- gaseous NiF2, name: nickel difluoride: B2GP-PLYP-D3(BJ)//ωB97X-D3(BJ) (remark: not checked against measurements; spin-contaminated) vertical electron affinity 2.06 eV, adiabatic electron affinity 2.16 eV, anion vertical detachment energy 2.37 eV
- gaseous B(CF3)Cl2, name: dichloro(trifluoromethyl)borane: r2SCAN-D4//ωB97X-D3(BJ) (remark: not checked against measurements) vertical electron affinity 0.63 eV, adiabatic electron affinity 1.24 eV, anion vertical detachment energy 2.13 eV
- gaseous CoF(CO)3, name: tricarbonylfluorocobalt: B2GP-PLYP-D3(BJ)//ωB97X-D3(BJ) (remark: not checked against measurements; the double hybrid and the other functionals disagree; a ground state's spin is unsure; spin-contaminated) vertical electron affinity -0.04 eV
- gaseous IrF5, name: iridium pentafluoride: ωB97M-V//ωB97X-D3(BJ) (remark: not checked against measurements) vertical electron affinity 4.62 eV, adiabatic electron affinity 5.08 eV, anion vertical detachment energy 5.39 eV